We ran LAK + Boltzmann transport with a constant relaxation time on D022 NbAl$_3$ (r2SCAN-relaxed structure) (remark: the same calculation in r2SCAN missed its lab check on Hall coefficients for a constant mean free path; the mean Hall coefficient's sign depends on the scattering that is assumed) and found that its ordinary low-field Hall coefficient R$_H$ for B ∥ a at 295 K (negative for electrons) is -78.2 ×10⁻¹⁰ m³/C, its weak-field ordinary Hall constant at 295 K for a c-axis field (positive if hole-like) is 30.3 ×10⁻¹⁰ m³/C and its direction-averaged initial slope dρ_H/dB of the ordinary Hall resistivity at 295 K (negative if electron-like) is -42.1 ×10⁻¹⁰ m³/C. We ran r2SCAN + Boltzmann transport with a constant mean free path on face-centered cubic Ba (r2SCAN-relaxed structure) (remark: this method missed its lab check; the lattice has imaginary phonons at 295 K in one or more functionals) and found that its low-field ordinary Hall constant at 295 K (positive if hole-like) is 27.2 ×10⁻¹⁰ m³/C. We ran LAK + Boltzmann transport with a constant relaxation time on Ga$_3$Co (P4$_2$/mnm, No. 136) (r2SCAN-relaxed structure) (remark: the same calculation in r2SCAN missed its lab check on Hall coefficients for a constant mean free path; the mean Hall coefficient's sign depends on the scattering that is assumed) and found that its ordinary low-field Hall coefficient R$_H$ for B ∥ a at 295 K (negative for electrons) is 0.994 ×10⁻¹⁰ m³/C, its weak-field ordinary Hall constant at 295 K for a c-axis field (positive if hole-like) is -11.3 ×10⁻¹⁰ m³/C and its direction-averaged initial slope dρ_H/dB of the ordinary Hall resistivity at 295 K (negative if electron-like) is -3.10 ×10⁻¹⁰ m³/C. We ran r2SCAN + Boltzmann transport with a constant mean free path on InNi$_2$Y$_2$ (P4/mbm, No. 127) (r2SCAN-relaxed structure) (remark: this method missed its lab check; a component's sign depends on the scattering that is assumed; the bands' parts of the mean Hall coefficient nearly cancel, so unequal scattering could change even its sign) and found that its ordinary low-field Hall coefficient R$_H$ for B ∥ a at 295 K (negative for electrons) is 0.698 ×10⁻¹⁰ m³/C, its weak-field ordinary Hall constant at 295 K for a c-axis field (positive if hole-like) is -3.30 ×10⁻¹⁰ m³/C and its direction-averaged initial slope dρ_H/dB of the ordinary Hall resistivity at 295 K (negative if electron-like) is -0.634 ×10⁻¹⁰ m³/C. When LaRhSn (P-62m) (r2SCAN structure) is calculated with r2SCAN + Boltzmann transport with a constant relaxation time (remark: this method missed its lab check on Hall coefficients for a constant mean free path), the ordinary low-field Hall coefficient R$_H$ for B ∥ a at 295 K (negative for electrons) is -0.800 ×10⁻¹⁰ m³/C, the weak-field ordinary Hall constant at 295 K for a c-axis field (positive if hole-like) is 6.86 ×10⁻¹⁰ m³/C and the direction-averaged initial slope dρ_H/dB of the ordinary Hall resistivity at 295 K (negative if electron-like) is 1.75 ×10⁻¹⁰ m³/C. When Tl$_2$Li$_5$ (R-3m, No. 166) (r2SCAN-relaxed structure) is calculated with PBEsol + Boltzmann transport with a constant mean free path (remark: the same calculation in r2SCAN missed its lab check; a component's sign depends on the scattering that is assumed), the ordinary low-field Hall coefficient R$_H$ for B ∥ a at 295 K (negative for electrons) is 1.07 ×10⁻¹⁰ m³/C, the weak-field ordinary Hall constant at 295 K for a c-axis field (positive if hole-like) is 1.08 ×10⁻¹⁰ m³/C and the direction-averaged initial slope dρ_H/dB of the ordinary Hall resistivity at 295 K (negative if electron-like) is 1.07 ×10⁻¹⁰ m³/C. We ran HSE06 + Boltzmann transport with a constant relaxation time on InCuY (P-62m, No. 189) (r2SCAN-relaxed structure) (remark: the same calculation in r2SCAN missed its lab check on Hall coefficients for a constant mean free path; so anisotropic that a polycrystal's value can lie far from the mean) and found that its ordinary low-field Hall coefficient R$_H$ for B ∥ a at 295 K (negative for electrons) is 2.05 ×10⁻¹⁰ m³/C, its weak-field ordinary Hall constant at 295 K for a c-axis field (positive if hole-like) is 19.1 ×10⁻¹⁰ m³/C and its direction-averaged initial slope dρ_H/dB of the ordinary Hall resistivity at 295 K (negative if electron-like) is 7.73 ×10⁻¹⁰ m³/C. When Ni$_4$LaSi (Cmmm, No. 65) (r²SCAN geometry, c < a < b setting) is calculated with PBEsol + Boltzmann transport with a constant relaxation time (remark: the same calculation in r2SCAN missed its lab check on Hall coefficients for a constant mean free path), the ordinary low-field Hall coefficient R$_H$ for B ∥ a at 295 K (negative for electrons) is -0.216 ×10⁻¹⁰ m³/C, the initial slope dρ_H/dB of the ordinary Hall resistivity for B ∥ b at 295 K (negative if electron-like) is 0.894 ×10⁻¹⁰ m³/C, the weak-field ordinary Hall constant at 295 K for a c-axis field (positive if hole-like) is -2.89 ×10⁻¹⁰ m³/C and the direction-averaged initial slope dρ_H/dB of the ordinary Hall resistivity at 295 K (negative if electron-like) is -0.739 ×10⁻¹⁰ m³/C. When shandite Pb$_2$Ni$_3$S$_2$ (r2SCAN-relaxed structure) is calculated with HSE06 + Boltzmann transport with a constant mean free path (remark: the same calculation in r2SCAN missed its lab check), the ordinary low-field Hall coefficient R$_H$ for B ∥ a at 295 K (negative for electrons) is -1.18 ×10⁻¹⁰ m³/C, the weak-field ordinary Hall constant at 295 K for a c-axis field (positive if hole-like) is -4.93 ×10⁻¹⁰ m³/C and the direction-averaged initial slope dρ_H/dB of the ordinary Hall resistivity at 295 K (negative if electron-like) is -2.43 ×10⁻¹⁰ m³/C. We ran LAK + Boltzmann transport with a constant relaxation time on CaBe2Ge2-type Pt$_2$LaGe$_2$ (r2SCAN-relaxed structure) (remark: the same calculation in r2SCAN missed its lab check on Hall coefficients for a constant mean free path; so anisotropic that a polycrystal's value can lie far from the mean) and found that its ordinary low-field Hall coefficient R$_H$ for B ∥ a at 295 K (negative for electrons) is 3.30 ×10⁻¹⁰ m³/C, its weak-field ordinary Hall constant at 295 K for a c-axis field (positive if hole-like) is -1.04 ×10⁻¹⁰ m³/C and its direction-averaged initial slope dρ_H/dB of the ordinary Hall resistivity at 295 K (negative if electron-like) is 1.86 ×10⁻¹⁰ m³/C. We ran r2SCAN with spin–orbit coupling + Boltzmann transport with a constant relaxation time on MoP$_2$ (Cmc2$_1$, No. 36) (DFT-r2SCAN optimised structure, a$_0$ < c$_0$ < b$_0$) (remark: the same calculation in r2SCAN missed its lab check on Hall coefficients for a constant mean free path; a component's sign depends on the scattering that is assumed; so anisotropic that a polycrystal's value can lie far from the mean) and found that its ordinary low-field Hall coefficient R$_H$ for B ∥ a at 295 K (negative for electrons) is -29.6 ×10⁻¹⁰ m³/C, its initial slope dρ_H/dB of the ordinary Hall resistivity for B ∥ b at 295 K (negative if electron-like) is -7.97 ×10⁻¹⁰ m³/C, its weak-field ordinary Hall constant at 295 K for a c-axis field (positive if hole-like) is -29.5 ×10⁻¹⁰ m³/C and its direction-averaged initial slope dρ_H/dB of the ordinary Hall resistivity at 295 K (negative if electron-like) is -22.4 ×10⁻¹⁰ m³/C. When In$_6$Au$_4$Rb (P-6m2, No. 187) (r2SCAN-relaxed structure) is calculated with LAK + Boltzmann transport with a constant mean free path (remark: the same calculation in r2SCAN missed its lab check), the ordinary low-field Hall coefficient R$_H$ for B ∥ a at 295 K (negative for electrons) is 2.14 ×10⁻¹⁰ m³/C, the weak-field ordinary Hall constant at 295 K for a c-axis field (positive if hole-like) is 6.30 ×10⁻¹⁰ m³/C and the direction-averaged initial slope dρ_H/dB of the ordinary Hall resistivity at 295 K (negative if electron-like) is 3.52 ×10⁻¹⁰ m³/C. We ran PBEsol + Boltzmann transport with a constant relaxation time on CaGa2 (P63/mmc) (r2SCAN structure) (remark: the same calculation in r2SCAN missed its lab check on Hall coefficients for a constant mean free path; the mean Hall coefficient's sign depends on the scattering that is assumed) and found that its ordinary low-field Hall coefficient R$_H$ for B ∥ a at 295 K (negative for electrons) is 25.3 ×10⁻¹⁰ m³/C, its weak-field ordinary Hall constant at 295 K for a c-axis field (positive if hole-like) is 5.54 ×10⁻¹⁰ m³/C and its direction-averaged initial slope dρ_H/dB of the ordinary Hall resistivity at 295 K (negative if electron-like) is 18.7 ×10⁻¹⁰ m³/C. We ran r2SCAN + Boltzmann transport with a constant relaxation time on Ni$_4$YAs$_2$ (P4$_2$/mnm, No. 136) (r2SCAN-relaxed structure) (remark: this method missed its lab check on Hall coefficients for a constant mean free path; a component's sign depends on the scattering that is assumed) and found that its ordinary low-field Hall coefficient R$_H$ for B ∥ a at 295 K (negative for electrons) is 1.69 ×10⁻¹⁰ m³/C, its weak-field ordinary Hall constant at 295 K for a c-axis field (positive if hole-like) is 7.44 ×10⁻¹⁰ m³/C and its direction-averaged initial slope dρ_H/dB of the ordinary Hall resistivity at 295 K (negative if electron-like) is 3.61 ×10⁻¹⁰ m³/C. When B2 RhLu (r2SCAN-relaxed structure) is calculated with r2SCAN with spin–orbit coupling + Boltzmann transport with a constant relaxation time (remark: the same calculation in r2SCAN missed its lab check on Hall coefficients for a constant mean free path; the mean Hall coefficient's sign depends on the scattering that is assumed), the low-field ordinary Hall constant at 295 K (positive if hole-like) is 0.543 ×10⁻¹⁰ m³/C. When Zr$_7$As$_4$ (C2/m, No. 12) (crystal structure from r²SCAN, cell edges b, c, a in order of increasing length) is calculated with HSE06 + Boltzmann transport with a constant relaxation time (remark: the same calculation in r2SCAN missed its lab check on Hall coefficients for a constant mean free path; a component's sign depends on the scattering that is assumed; so anisotropic that a polycrystal's value can lie far from the mean), the direction-averaged initial slope dρ_H/dB of the ordinary Hall resistivity at 295 K (negative if electron-like) is 6.78 ×10⁻¹⁰ m³/C.